| Compound | Space group | Theory | Result |
|---|---|---|---|
| Fe4Sb12Te | Im-3 | r2SCAN | atomic volume 24 Å3/atom |
| K3Ag2MgF9 | P4/mmm | r2SCAN | absorption cross section per unit volume of a small sphere in water from 400 to 700 nm 7.7 μm²/μm³; absorption cross section per unit volume of a small sphere in water from 700 to 1350 nm 45 μm²/μm³ |
| Y3ZnAl | Cmcm | r2SCAN | bulk modulus B_0 58 GPa |
| PdTeSe | Pmn21 | r2SCAN | Pd-4d N(E_F) per eV per Pd atom 0.43; Te-5s N(E_F) per eV per Te atom 0.024; Te-5p N(E_F) per eV per Te atom 0.49; Se-4p N(E_F) per eV per Se atom 0.31 |
| BaCaGaGeN | P21/m | r2SCAN | density of states at the Fermi energy 0.016 per eV per atom |
| Ca2MgAl2 | Immm | r2SCAN | unscreened Drude plasma frequency ħω_p 4.53 eV; lowest bare plasma energy over all polarisations 3.11 eV; first (lowest) plasmon energy 11.07 eV; quasi-static Q_LSPR (−ε_1/ε_2) at 633 nm 1.0; α_s (opaque sample) 33 %; daylight transmittance of a 10 nm film 42 % |
| InB3O6 | Ibam | r2SCAN | band gap pressure coefficient 75.7 meV/GPa; computed dE_g/d ln V -11.7 eV; computed V(∂E_g^dir/∂V) -12.7 eV; incompressibility K 155 GPa |
| BaZnTeO5 | C2/c | r2SCAN | r²SCAN energy gap without spin-orbit interaction 2.20 eV |